Computed values

freestanding (111)-oriented monoclinic HfO2 (P21/c) thin film with a thickness of 2 cation layers, with 4 H2O taken up on each face per 49 Å² cell by HSE06 on r2SCAN+rVV10 geometries (remark: not checked against measurements; sensitive to the arrangement of H) → magnitude of the vacuum-level offset between the two faces 0.01 eV, ionisation energy change ΔIE from the bare film (bulk band-edge reference, two-face average) -0.93 eV